Simulation summary

Task: estimate the ωB97M-V/SMD//B3LYP-D4 result for the second intermediate in the aqueous cleavage of the Si-Ge bond of SiF3-GeH3 (a cluster model of SiGe) by F⁻ (3 further explicit waters, etchant at 1 mol/L, associative path; at this point: adduct).
Answer: Wiberg bond index of the Si–Ge bond to the leaving group 0.78, IAO-derived charge of the silicon center 1.74 e, leaving-germanium IAO charge 0.01 e and new-bond Si–O Wiberg index 0.34

Q: What does r²SCAN on HSE06 geometries give for an oxygen-site vacancy (V_{O}) in tetragonal rutile tin dioxide (charge +1, spin 1/2, about C2v symmetry, nucleus: Sn with 6 O at 2.06 to 2.08 Å, 3.76 Å from the atom with the most spin, mean of 2 alike)?
A: The local spin population from Voronoi analysis is 0.003 electrons.

Q: What does DD-r²SCAN give for an interstitial vanadium atom in silicon (Si) (most favourable atomic arrangement for each defect charge) (remark: the spin is unsure)?
A: The relaxation volume in charge state +1 with the Fermi level at the valence band maximum is 6.9 Å^3, the defect relaxation volume in charge state +1 at EF = E_CBM is 4.1 Å^3, the slope of defect formation energy vs. (001) biaxial tensile strain, charge state +1, Fermi level at VBM is -54 meV/% and the rate of change of formation energy with axial tensile strain, stress applied along [110] only, charge +1, electron chemical potential at the valence band maximum is -25 meV/%.

Task: estimate the r2SCAN result for Zn_Ru at the Σ5 (310)[001] STGB of CsCl-type RuAl (replacing ruthenium 1.7 Å from the grain-boundary plane, one solute atom for every 0.84 nm²) (remark: not checked against measurements).
Answer: solute binding energy relative to a substitutional site in bulk RuAl, negative if bound 0.38 eV

Task: estimate the scalar-relativistic r²SCAN result for a pair of neutral O and Ti atoms in vacuum (classical trajectories on the repulsive branch of the lowest potential curve found, O impinging on stationary Ti, laboratory impact energy) (remark: not checked against measurements).
Answer: nuclear stopping cross section per target atom at a projectile energy of 133 eV 99.2 eV Å², nuclear stopping cross section per target atom at a projectile energy of 400 eV 180 eV Å², nuclear stopping cross section per target atom at a projectile energy of 1334 eV 287 eV Å² and nuclear stopping cross section per target atom at a projectile energy of 4003 eV 350 eV Å²

Q: What does rev-vdW-DF2 give for CH₃C(O)CHCHCHCH(ads) on Ru(0001) (remark: this method missed its lab check)?
A: The ΔEf (vs. CH₄(g), H₂O(g), H₂(g)) is 4.26 eV.

Task: estimate the r²SCAN+rVV10 result for one NH3 molecule in SiO₂ (amorphous) (single-cell bottleneck in a ring containing 9 silicon and 9 oxygen atoms, center-to-nearest-atom distance 2.17 Å in the pristine glass, closest approach 2.05 Å between H and O, evaluated at the transition state) (remark: a learned potential made the glass).
Answer: molecular Bader charge 0.05 e, maximum intramolecular bond length d_max 1.021 angstrom, greatest distance moved by any atom of the glass 0.53 angstrom and glass deformation energy E_def 0.82 eV

Q: What does r2SCAN give for substitutional As on the N site at a mixed-type threading dislocation with b = a + c in gallium nitride (GaN) (P6₃mc) (Burgers vector b = 1/3⟨11-23⟩, ξ ∥ [0001], glide plane (1-100), most stable core structure found, defect spacing of 10.4 Å along the dislocation line) (remark: not checked against measurements)?
A: The (+2/+1) transition level above the bulk valence band maximum for the defect at the dislocation core is 0.72 eV, the (+1/0) transition level above the bulk valence band maximum for the defect at the dislocation core is 0.88 eV and the bulk defect level (+1/0) above Ev is 0.07 eV.